Computed values

compound	symmetry	theory	result
YCu₄Au₃O₁₂	No. 204	r2SCAN	ΔE_f -0.89 eV/atom
Cu2As2O7	C2/m	r2SCAN+U	ΔE_f -1.20 eV/atom
LaNi2GeN	Cmcm	r2SCAN	stiffness matrix element C11 229 GPa; stiffness matrix element C12 102 GPa; stiffness matrix element C13 133 GPa; stiffness matrix element C22 246 GPa; stiffness matrix element C23 67.0 GPa; stiffness matrix element C33 259 GPa
Ba₂Co₉O₁₄	No. 148	r2SCAN+U	net magnetization 0.36 μB/atom
CsRbNaBi	No. 186	r2SCAN+rVV10	m_e* in the ab plane 0.12 mₑ; effective electron mass in the c direction 0.18 mₑ
Zr₆NbZn₅	No. 71	r2SCAN	stiffness matrix element C11 170 GPa; stiffness matrix element C12 98.9 GPa; stiffness matrix element C13 65.4 GPa; stiffness matrix element C22 137 GPa; stiffness matrix element C23 98.6 GPa; stiffness matrix element C33 177 GPa
LiIn2GeBr5	Cmc21	r2SCAN+rVV10	mean atoms-in-molecules (AIM) basin volume for Li 3.8 Å3; mean atoms-in-molecules (AIM) basin volume for In 29.5 Å3; mean atoms-in-molecules (AIM) basin volume for Ge 18.2 Å3; mean atoms-in-molecules (AIM) basin volume for Br 36.7 Å3
C₁₃H₁₄Cl₂SiZr	No. 2	r2SCAN+rVV10	ΔE_f -0.23 eV/atom
Ti8FeAu3	P4/mmm	r2SCAN	lightness in the CIE L*a*b* color space 82; a* -1; b* value 3; metric chroma C*_ab 3
Ba₂RuCuGa₆	No. 166	r2SCAN	density of states at the Fermi energy 0.45 per eV per atom
Na₄Y₃PuSe₈	No. 166	r2SCAN+rVV10	closest Y–Se contact distance 2.87 Å; closest Pu–Se contact distance 2.91 Å; closest Na–Se contact distance 2.98 Å
Sc₅ZrZn₆	No. 65	r2SCAN	ρλ along the worst axis 16.6 ×10⁻¹⁶ Ω m²; transport spin polarisation -27 %
Ba2UVO6	R-3m	HSE06	max abs(m) in V atomic spheres 1.53 Bohr magnetons; max abs(m) in U atomic spheres 0.90 Bohr magnetons
Na₂MgThS₄	No. 10	r2SCAN + spin-orbit coupling	spin splitting of the valence band 0.00 meV; VB spin-splitting coefficient α 0.00 eV Å; conduction-band spin splitting 0.00 meV; coefficient α of the linear-in-k spin splitting in the conduction band 0.00 eV Å
CrTi(PO₄)₂	No. 1	HSE06	max abs(m) in Cr atomic spheres 3.27 Bohr magnetons; max abs(m) in Ti atomic spheres 0.68 Bohr magnetons
FeRhPt3	Cmcm	r2SCAN	Fe-site V_zz -0.79 ×10²¹ V/m²; (V_xx − V_yy)/V_zz at the Fe site 0.67; Rh-site V_zz -2.87 ×10²¹ V/m²; (V_xx − V_yy)/V_zz at the Rh site 0.46
Heusler GdCu₂In	-	r2SCAN	K_0 92 GPa
CaLaFeWO₆	No. 1	r2SCAN+U	closest W–O contact distance 1.90 Å; closest Fe–O contact distance 2.03 Å; closest Ca–O contact distance 2.36 Å; closest La–O contact distance 2.37 Å
Ba₅Pt₂Au	No. 63	r2SCAN	intraband plasma frequency 1.80 eV; rms electron group velocity at E_F 3.82 ×10⁵ m/s; ρ_0 × λ 60.9 ×10⁻¹⁶ Ω m²; smallest principal plasma frequency 1.16 eV; maximum plasma frequency 2.33 eV; ρ_0λ along the best axis 36.9 ×10⁻¹⁶ Ω m²
CaCuGa₅	No. 123	r2SCAN	lightness in the CIE L*a*b* color space 90; a* -1; b* value 1; metric chroma C*_ab 2
CaYPdZn	No. 38	r2SCAN	shear elastic modulus 19.7 GPa; modulus of elasticity 53.0 GPa; transverse contraction ratio 0.35; D_calc 5.28 g/cm^3; K 55.9 GPa; A^U 0.58
Mg₃Ru₂PdSn₃	No. 189	r2SCAN	orbital-resolved DOS at E_F for Ru 4d (eV⁻¹ per Ru atom) 0.81; orbital-resolved DOS at E_F for Pd 4d (eV⁻¹ per Pd atom) 0.10; orbital-resolved DOS at E_F for Sn 5s (eV⁻¹ per Sn atom) 0.049; orbital-resolved DOS at E_F for Sn 5p (eV⁻¹ per Sn atom) 0.43
C₈H₁₂Cl₄FeN₆	No. 2	r2SCAN+rVV10	Fe-site V_zz 15.2 ×10²¹ V/m²; (V_xx − V_yy)/V_zz at the Fe site 0.40
SrHf(PO4)2	C2/c	r2SCAN shifted to the HSE06 gap	index of refraction for b-polarized light (589 nm) 1.66; refractive index approximately perpendicular to (001) at a wavelength of 589 nm 1.67; refractive index at 589 nm in a direction 9° from the a axis 1.70